## lone Nb adatom on the CH3-terminated Si(111) surface, one CH3 per top-layer Si atom, unreacted with the surface
r2SCAN+rVV10 results
remark: this method missed its lab check; an atom lies within the surface
binding energy relative to the free atom (positive = bound): 2.81 eV

## a single Pd adatom on monolayer 1T-PtSe2, unreacted with the surface
rev-vdW-DF2 results
remark: the same calculation in r2SCAN+rVV10 missed its lab check
binding energy relative to the free atom (positive = bound): 2.46 eV

## adsorbed Rh monomer on clean ZrO2(-111) (monoclinic phase), unreacted with the surface
HSE06+D3(BJ)//r2SCAN+rVV10 results
remark: the same calculation in r2SCAN+rVV10 missed its lab check; rests on an intact structure that is metastable against reacting with the surface
binding energy relative to the free atom (positive = bound): 2.37 eV

## single Mg adatom on α-cristobalite SiO2(101) with 2.4 OSiMe3 and 2.4 OH per nm², unreacted with the surface
HSE06+D3(BJ)//r2SCAN+rVV10 results
remark: the same calculation in r2SCAN+rVV10 missed its lab check; an atom lies within the surface
binding energy relative to the free atom (positive = bound): 0.45 eV

## one Nb atom adsorbed on (2×1)-O/W(110) with 1/2 ML O at 3-fold hollow sites, including any reaction with the surface
RPBE results
remark: the same calculation in r2SCAN+rVV10 missed its lab check; it reacts with the surface, and a lower structure may well be missing
binding energy relative to the free atom (positive = bound): 5.51 eV

## individual Bi atom on an uncovered GaN(10-10) substrate, unreacted with the surface
GGA-PBEsol results
remark: the same calculation in r2SCAN+rVV10 missed its lab check
binding energy relative to the free atom (positive = bound): 2.21 eV

## single Zn adatom on hydroxylated α-Al2O3(0001), with 15.3 bridging OH per nm², unreacted with the surface
HSE06+D3(BJ)//r2SCAN+rVV10 results
remark: the same calculation in r2SCAN+rVV10 missed its lab check
binding energy relative to the free atom (positive = bound): 0.36 eV

## Au_1 on monolayer MoSe2, unreacted with the surface
HSE06+D3(BJ)//r2SCAN+rVV10 results
remark: the same calculation in r2SCAN+rVV10 missed its lab check
binding energy relative to the free atom (positive = bound): 1.02 eV

## a single Pd adatom on bare TiC(100), unreacted with the surface
RPBE results
remark: the same calculation in r2SCAN+rVV10 missed its lab check
binding energy relative to the free atom (positive = bound): 2.55 eV